Computed values

Zn3Se2Te (C222); PBEsol; computed band gap: 1.01 eV
Sr4MgO5 (I4/mmm); PBEsol+D3(BJ); volume: 15.3 Å³/atom
Cs3Rb3H3Br2Cl (Cm); PBEsol; mean electronic relative permittivity: 2.789; long-wavelength refractive index (mean over directions): 1.670
Ge2SeTe (R3m), +3% biaxial strain in the (0001) plane; rev-vdW-DF2; computed band gap: 0.63 eV